{"formula": "(100)-oriented ZnHfN₂ surface", "sg": "I4₁/amd, No. 141", "case": "ZnHfN₂ termination above ZnHfN₂", "xc": "r2SCAN", "half the trace of the surface stress tensor (tensile positive) [N/m]": 2.1}